| crystal | symmetry | functional | calculated E_g(300 K) [eV] |
|---|---|---|---|
| MgAl2O4 spinel | Fd-3m | HSE06's gap, shifted by Allen-Heine-Cardona theory (PBEsol) and a learned potential's expansion (of a structure that only it relaxed) | 6.42 |